Task: estimate the PBE+D3(BJ) result for Bi₄Sb₄Te₅Se₇ (P2/m).
Answer: enthalpy of mixing ΔH_mix from the C2/m end members BiSbTe₃ and BiSbSe₃ -4.701 meV/atom